Computed values

ZnMnIn2F6 (Fm-3m), -3% uniaxial strain along [110] by N12 -> largest spin moment on one atom 4.513 μB
CuZnP2O7 (C2/c) by AK13 -> largest spin moment on one atom 0.720 μB
β-Cr2P2O7 by GGA-PBEsol -> largest spin moment on one atom 3.632 μB
Am2O2BrCl (P4mm), +1% biaxial strain in the (100) plane by GGA-PBEsol -> largest spin moment on one atom 6.028 μB, energy relative to the unstrained cell 0.915 meV/atom, mean in-plane stress, positive in tension 0.991 GPa
ErPS4 (I41/amd) by HISS -> largest spin moment on one atom 2.994 μB
FeBaS2O8 (P-3m1) by r²SCAN0 -> largest spin moment on one atom 3.677 μB
PdPt2Co (P4/mmm), spins parallel by PBEsol+SOC -> largest spin moment on one atom 1.887 μB, largest orbital moment on one atom, in size 0.082 μB
Zn2CuP2O8 (P-1), -1.2% biaxial strain in the (100) plane by GGA-PBEsol -> largest spin moment on one atom 0.617 μB, energy relative to the unstrained cell 1.793 meV/atom, mean in-plane stress, positive in tension -1.841 GPa
Ni4CaSrF12 (C2/m), +2% biaxial strain in the (001) plane by GGA-PBEsol -> largest spin moment on one atom 1.694 μB, energy relative to the unstrained cell 2.598 meV/atom, mean in-plane stress, positive in tension 1.851 GPa
W3VS2Se6 (P-6m2) by r²SCAN+D3(BJ) -> largest spin moment on one atom 1.059 μB
Ta2TiYO8 (P2) by r²SCAN -> largest spin moment on one atom 0.852 μB, median energy of the optical transitions 7.258 eV
Ba2CoZnO2S2 (P3m1) by HSE -> largest spin moment on one atom 2.317 μB